DFT results

CsTlPdF6 (space group F-43m, #216) was studied in r2SCAN, where its volume equals 18.4 Å³/atom.
SrMn2O4 (space group R-3m, #166) was studied in r2SCAN+U+rVV10, where its volume equals 13.3 Å³/atom.